Crystal; Symmetry; Case; Theory; Remark; Result; expt.
vanadium phosphide VP2; I4/mcm; (213) surface; r²SCAN; -; WF 4.82 eV; -
palladium beryllium iodide Pd3Be2I; I4/mmm; -; r²SCAN; -; ΔHf -0.49 eV atom⁻¹; -
(10-14) layered CoLiO2 surface; -; non-spin-polarized; r²SCAN; -; surface energy per unit area 1.39 J m-2; -
magnesium titanium oxide Mg2TiO4; P2/c; -; HSE; -; calculated smallest direct band-gap energy Eg,dir 4.96 eV; -
lanarkite-type MoO5Pb2; -; -; HSE; -; calculated smallest direct band-gap energy Eg,dir 4.07 eV; -
aluminum telluride Al2Te3; P42/mnm; -; r²SCAN; -; ΔHf -0.51 eV atom⁻¹; Al2Te3 (phase not stated): formation enthalpy -78 kcal/mol, or -0.676 eV/atom (298 K, combustion microbomb calorimetry)
scandium cobalt ruthenium silicide Sc2CoRu2Si; Cmcm; -; GGA-PBEsol; -; total magnetic moment per atom 0.00 Bohr magnetons per atom; -
Cu4Te2SI; I-42m; -; r²SCAN; -; "shear modulus 18 GPa; elastic modulus (E) 49 GPa"; -
lead magnesium zinc oxide PbMg31Zn8O40; I4/m; -; r²SCAN; -; ΔHf -2.60 eV atom⁻¹; -
NaZrPd6 intermetallic; P4/mmm; -; r²SCAN; -; "shear modulus 49 GPa; elastic modulus (E) 131 GPa"; -
C17Si15; P-42m; -; r²SCAN; -; total magnetic moment per atom 0.00 Bohr magnetons per atom; -
W8MnAl; P4/m; -; r²SCAN; -; total magnetic moment per atom 0.32 Bohr magnetons per atom; -
Ti12O23(O2); C2/m; -; r²SCAN; -; total magnetic moment per atom 0.00 Bohr magnetons per atom; -
yttrium hafnium nitride Y2HfN3; P-3m1; (10-12) surface; r²SCAN; on (10−12), N next to Y, H to N and Y; "r2SCAN NH3* dissociation barrier 0.47 eV; r2SCAN TS energy for NH3 dissociation relative to the gas-phase molecule and clean surface -0.26 eV"; -
Ba4Bi2IrO10Rh; P-1; -; r²SCAN; -; "shear modulus 39 GPa; elastic modulus (E) 102 GPa"; -
strontium oxide SrO2; I4/mmm; point defect N_O; r2SCAN, against HSE06's band edges; -; "EC − ED 3.50 eV; acceptor charge transition level referenced to the VBM 2.79 eV; depth of the deepest energy level introduced by nitrogen 1.89 eV"; -